Simulation summary

[HSE06 on r2SCAN geometries] low-density a-InGaZnO4 model with ρ = 4.75 g·cm⁻³, Zn atom (bonded to 4 O; 2.86 Å from the defect) at an O vacancy holding two H (charge 0; as two H on metals; the missing O was bonded to 1 In and 3 Zn; nearest metals Zn at 1.8 Å, In at 1.9 Å, Zn at 2.0 Å, Zn at 3.2 Å and Zn at 3.2 Å) (remark: such values missed their lab check; a learned potential made the glass; includes a lasting rearrangement of the glass; the sign means little, as η is near 1): electric quadrupole interaction constant C_Q(⁶⁷Zn) = -23.1 MHz
[r2SCAN with semicore states] In-Ga-Zn oxide (amorphous, 2:1:3 metal atomic ratio), Zn atom (bonded to 4 O at 1.99 to 2.05 Å), quenched sample no. 5, free of defects (remark: such values missed their lab check; a learned potential made the glass): electric quadrupole interaction constant C_Q(⁶⁷Zn) = 18.1 MHz
[ωB97X-D3(BJ)] the transition state of the gas-phase silylation Hf(N(CH3)2)3Cp + SiH4 → Hf(N(CH3)2)3(SiH3) + CpH, singlet path: interatomic distance R(H-C) of the incipient bond = 1.22 angstrom, H–C Mayer bond order (forming bond) = 0.62
[G0W0@ωB97X-D3(BJ)//ωB97X-D3(BJ)] gaseous Si(OH)2(OEt)2, name: diethoxydihydroxysilane: ionisation energy of occupied level 7, counted from the highest, degenerate levels grouped = 13.7 eV, ionisation energy of occupied level 8, counted from the highest, degenerate levels grouped = 13.8 eV, ionisation energy of occupied level 9, counted from the highest, degenerate levels grouped = 14.1 eV, ionisation energy of occupied level 10, counted from the highest, degenerate levels grouped = 14.5 eV, ionisation energy of occupied level 11, counted from the highest, degenerate levels grouped = 15.0 eV, ionisation energy of occupied level 12, counted from the highest, degenerate levels grouped = 16.0 eV
[rev-vdW-DF2] CN-covered Al-terminated NiAl(100), cell cross-section 1.0 nm^2 (remark: not checked against measurements): adsorbate formation energy, averaged over all adsorbates at 1.0/nm², with respect to CH4(g), NH3(g) and H2(g) = 1.48 eV, adsorbate formation energy, averaged over all adsorbates at 3.0/nm², with respect to CH4(g), NH3(g) and H2(g) = 1.67 eV, adsorbate formation energy, averaged over all adsorbates at 4.0/nm², with respect to CH4(g), NH3(g) and H2(g) = 1.74 eV, adsorbate formation energy, averaged over all adsorbates at 6.0/nm², with respect to CH4(g), NH3(g) and H2(g) = 1.84 eV, adsorbate formation energy, averaged over all adsorbates at 7.0/nm², with respect to CH4(g), NH3(g) and H2(g) = 1.93 eV, adsorbate formation energy, averaged over all adsorbates at 8.0/nm², with respect to CH4(g), NH3(g) and H2(g) = 2.04 eV
[r²SCAN] cubic Y2O3 (Ia-3), F on O's site next to Zr on Y's site, charge 0, on the Y site with 6 O at 2.25 to 2.33 Å: Bader charge on a single O atom at 3.2 Å from the defect centre = -1.43 e, Bader charge on a single Y atom at 3.3 Å from the defect centre = 2.20 e, Bader charge on a single O atom at 3.4 Å from the defect centre = -1.47 e, Bader charge on a single O atom at 3.5 Å from the defect centre = -1.47 e, mean Bader charge per atom for 2 O atoms lying 3.7 Å from the defect center = -1.47 e, Bader charge on a single O atom at 4.5 Å from the defect centre = -1.46 e
[GGA-PBEsol] Fe (Im-3m, cubic), (110) cleavage with H occupying interstitial sites on the fracture plane, 4.55 H atoms/nm² (1 per 4 primitive surface cells), charge-neutral supercell, cleaved between atomic layers 1.97 Å apart: traction at a rigid opening displacement of 0.25 Å = 30.1 GPa, traction at a rigid opening displacement of 0.45 Å = 38.1 GPa, traction at a rigid opening displacement of 0.53 Å = 38.7 GPa, traction at a rigid opening displacement of 0.65 Å = 37.8 GPa, traction at a rigid opening displacement of 0.9 Å = 31.9 GPa, traction at a rigid opening displacement of 1.4 Å = 17.9 GPa
[r2SCAN+rVV10//rev-vdW-DF2] the reaction Zr(CH3)2(Cp)* → Zr(CH3)(Cp)* + CH3* on Al-terminated D023-ZrAl3(110) (remark: the same calculation in rev-vdW-DF2 missed its lab check): activation energy (Ea) relative to the adsorbed reactant state = 0.32 eV
[r2SCAN+rVV10//rev-vdW-DF2] the reaction Mo((CH3)3CN)2Cl2* → Mo((CH3)3CN)Cl2* + (CH3)3CN* on Mo(110) precovered with 11.4 Si per nm², 1.75 nm² cell (remark: the same calculation in rev-vdW-DF2 missed its lab check on clean surfaces' barriers; the barrier may be too high, as the path starts above the reactants' lowest state; the surface itself rearranges; the clean surface was searched harder than the layer): ΔΔE_TS (covered − clean, each vs. gas phase) = 3.53 eV
[PBEsol on r2SCAN geometries] an extra Al atom in hydrogenated amorphous silicon, with 10% H, charge +1, mean over cells (remark: not checked against measurements; a learned potential made the glass; a saddle is unconfirmed; may be too low, as a lower state was found; a lower path may be missing): effective migration barrier over 10 Å, measured from the lowest site = 1.49 eV
[r2SCAN ΔSCF on r2SCAN+rVV10 geometries] W(110), with half a layer of O in threefold hollows (2×1), C atom (in C2H6N; bonded to 3 H and N; one of 2 alike) of the adsorbed product of the step SiMe3(NMe2) → SiMe3* + NMe2*, coverage 0.88 per nm² (remark: not checked against measurements; the product may have lower forms): core-level C 1s binding-energy shift (relative to C bonded to 3 H and N in gaseous SiMe3(NMe2), after adding the adsorbate-free surface's work function) = -0.89 eV, C 1s BE shift (initial-state only, adsorbate-free surface WF added, vs. C bound to 3 H and N in TMSDMA gas) = 1.46 eV, C 1s final-state shift relative to C bonded to 3 H and N in gas-phase DMATMS (vacuum-referenced by adding the adsorbate-free surface's work function) = -2.35 eV
[LC-ωPBE-D3(BJ)/SMD//B3LYP-D4] Sn-O bond breaking by HF2⁻(aq) in SnO modeled as a Sn(OH)-OSnOH cluster, 3 additional explicit water molecules, 1 M etchant, pathway in which the metal first binds the incoming group (remark: this method missed its lab check; the change with temperature is unreliable; rough, as its top isn't a saddle; the metal has fewer neighbors than in many solids, so may react far more easily than its film; the metal may hold too few waters; ωB97M-V's barriers on metals are below measured ones; forms with a further bridge, which can be much lower, were left out): log10 of the per-bond transition state theory rate in s⁻¹ at 80 °C in 1 M etchant = 9.7
[r2SCAN with HSE06 band edges] HfSiO4 (I41/amd, tetragonal), Ni at an interstitial site (remark: a lower state may be missing; less sure for a partly filled d or f shell; an unsure finite-size correction; the carriers may be the host's own; a charge may not be stable; the host's gap may be too narrow): charge-state transition level (-4/-2) referenced to the VBM = 6.74 eV, charge-state transition level (-4/-2) under the CBM = 0.51 eV
[r2SCAN with semicore states] amorphous In-Ga-O with In:Ga = 3:1, In atom (bonded to 5 O at 2.03 to 2.26 Å), quenched sample no. 6, free of defects (remark: such values missed their lab check, which had only other elements; a learned potential made the glass): ¹¹⁵In NMR quadrupolar coupling parameter C_Q = -282 MHz
[r²SCAN] In-Ga-Zn oxide (amorphous, 3:2:1 metal atomic ratio), O atom (bonded to 2 In and 1 Ga; 3.55 Å from the defect) at an O vacancy (charge +2; the missing O was bonded to 2 In, 1 Ga and 1 Zn; nearest metals In at 2.4 Å, In at 2.5 Å, Ga at 2.6 Å, Zn at 2.9 Å and Zn at 3.0 Å) (remark: not checked against measurements; a learned potential made the glass; without the cell's charged background, about 0.2 eV higher per unit of positive charge; with the core hole its sign may differ): initial-state O 1s core-level binding energy shift relative to the O average in the defect-free film = 0.16 eV, ΔEB(O 1s, initial state) with respect to the same site in the defect-free cell = 0.06 eV
[PBEsol ΔSCF on r2SCAN+rVV10 geometries] clean m-HfO2(-111), C atom (bonded to 3 H and Al; C-Al 1.99 Å) of intact adsorbed AlMe3, at a coverage of 0.76/nm² (remark: its lab check passed, but had no case like this): binding energy Eb of the carbon 1s level with respect to the vacuum level of the surface without adsorbates (calibrated to one measured line) = 288.34 eV